Calculated properties

HSEsol predicts that the neutral La vacancy (V$_{\mathrm{La}}$) in La$_4$Pt (space group No. 87) (25-atom cell) has an electronic density of states near the Fermi level (within about 0.4 eV) of 1.014 states/eV per atom.
HSE12s predicts that a substitutional Br impurity at the Te site (Br$_{\mathrm{Te}}$) (next to 3 Bi) in a sheet of BiSbSeTe$_2$ (7.14% Br) (remark: doubtful: the k-mesh, or the interpolation on it, may be too coarse) has a calculated max. energy gap near E$_F$ of 0.887 eV and a total spin moment m$_s$ of the cell of 1 μB.
r2SCAN gives a neutral Si antisite on the Ni site (Si$_{\mathrm{Ni}}$) in Sr$_2$NiSi$_3$ (space group No. 25) (24-atom cell) an electronic density of states near the Fermi level (within about 0.4 eV) of 0.402 states/eV per atom.
PET-OMAD-S (machine-learned potential) predicts that La8Ga6AlTl (space group Fmm2) has a ΔH$_f$ of -0.55 eV per atom.
r2SCAN+D3(BJ) gives PS2 (space group P-3m1) an electronic density of states near the Fermi level (within about 0.4 eV) of 0.342 states/eV per atom.
LDA predicts that Ba$_2$Sr$_2$Se$_3$Te (space group No. 47) has a ΔH$_f$ of -2.10 eV per atom.
PBEsol gives Ge substituting for Sn in RuSn2 (space group I4/mcm) (25% Ge) an electronic density of states near the Fermi level (within about 0.4 eV) of 0.644 states/eV per atom.
HSE06 predicts that the (11$\bar{2}$0) face of VNiGa (space group No. 187) (10.1 Å film) has a work function of 4.68 eV.
MACE-MPA-0 (machine-learned potential) gives the (001) surface of MnTiF6 (space group Fm-3m) (11.9 Å film) an E$_{surf}$ of 0.33 J/m2.
PBEsol predicts that a neutral interstitial B atom (B$_{\mathrm{i}}$) in Rh$_2$Pd (space group No. 164) (27-atom cell) has an electronic density of states near the Fermi level (within about 0.4 eV) of 1.443 states/eV per atom.
r2SCAN+SOC predicts that the (010) face of BaSbAs (space group No. 11) (6.4 Å film) (remark: doubtful: it includes the strain energy of another functional's geometry) has an E$_{surf}$ of 0.60 J/m2.
rev-vdW-DF2 gives a (001) film of Co$_3$PtNi$_2$ (about 10 Å thick, with Ru for the outermost Co) a spin polarization around the Fermi energy of -23.43 % and a largest on-site spin moment of 1.696 μB.
PBEsol predicts that the (110) face of Ta$_2$MoCo (space group No. 123) (6.7 Å film) has an E$_{surf}$ of 2.74 J/m2.
vdW-DF2 predicts that SrVSbO$_6$ (space group No. 8) has a ΔH$_f$ of -2.30 eV per atom.
WC gives the (100) face of AgCuAl (space group No. 11) (8.2 Å film) a work function of 4.00 eV.
PBEsol predicts that Pb$_6$Sn$_2$TeS$_3$Se$_4$ (space group No. 8) has a cell volume per atom of 27.5 Å³ per atom.